Calculated properties

| Formula | Space group | Case | Method | Result |
|---|---|---|---|---|
| Sc<sub>2</sub>NiAl<sub>4</sub>Si<sub>2</sub> | I4/mmm | - | SevenNet-0 (machine-learned potential) | elastic constant C44 26.05 GPa; Poisson's ratio (Hill average) 0.374; longitudinal speed of sound in a polycrystal 6.478 km/s; transverse speed of sound in a polycrystal 2.905 km/s; elastic Debye temperature 382.5 K |
| Y<sub>3</sub>MnAl<sub>3</sub>Ge<sub>2</sub> | P-62m | - | MS2 | volume 19 Å³ per atom |
| Hf<sub>4</sub>C<sub>3</sub>N(110) surface | P4/mmm | 11.4 Å thick film | rev-vdW-DF2 | density of states within about 0.2 eV of the Fermi level 0.157 states/eV per atom |
| IrRh<sub>3</sub> | Pmmm | - | HSE06 hybrid DFT | density of states within about 0.2 eV of the Fermi level 0.919 states/eV per atom; mean Fermi velocity 5.808 10⁵ m/s |
| BaMgPdAl | R3m | aluminum-site gallium, 1 out of 8 | GGA-PBEsol | density of states within about 0.4 eV of the Fermi level 0.754 states/eV per atom |
| Ca<sub>2</sub>MgCu<sub>4</sub>(101) surface | I4/mcm | 9.0 Å thick film | HSE06 hybrid DFT | calculated band gap 0.0 eV |
| In<sub>2</sub>SnSe(110) surface | I-42d | 4.5 Å thick film | TASK | ionization potential 4.9 eV |
| MgPbSSe | P-6m2 | (11-20) surface, 5.9 Å film | HSE06@PBE | ionization potential 5.3 eV |